LAK on r2SCAN geometries run on amorphous InGaZnO₄ cooled from the melt at 270 K/ps, Zn atom (neighbours O at 1.80, 1.92 and 2.01 Å; nearest metal Ga at 3.08 Å; 2.19 Å from the defect) at an O vacancy holding one H (charge 0; as H on metal; the missing O was bonded to 2 In and 1 Ga; nearest metals In at 2.0 Å, Zn at 2.2 Å, Zn at 2.6 Å, Zn at 2.7 Å and Ga at 2.9 Å) (remark: a learned potential made the glass; it may ionize in a larger cell) finished: s-projected atomic spin population (PAW sphere) = -0.002 electrons, p-orbital spin population in the atom's PAW sphere = 0.003 electrons, d contribution to the atomic spin moment inside the PAW sphere = 0.009 electrons